First-principles data

cubic Nb₂MoPt (space group Fm3̄m, no. 225) by GGA-PBEsol → min. optical phonon freq. at Γ (imag. as negative) 113.1 1/cm